First-principles data

r²SCAN run on GaAs (F-43m), under a constant hydrostatic pressure of 8 GPa, in tension along [100], other stresses relaxed, stress and strain counted from the hydrostatic state finished: bond distance r_Ga–As (bond with the largest elongation, ε_tensile = 0%) = 2.383 Å, bond distance r_Ga–As (bond with the largest elongation, ε_tensile = 1%) = 2.385 Å, bond distance r_Ga–As (bond with the largest elongation, ε_tensile = 2.5%) = 2.389 Å, bond distance r_Ga–As (bond with the largest elongation, ε_tensile = 5%) = 2.397 Å, bond distance r_Ga–As (bond with the largest elongation, ε_tensile = 7.5%) = 2.407 Å, bond distance r_Ga–As (bond with the largest elongation, ε_tensile = 10%) = 2.418 Å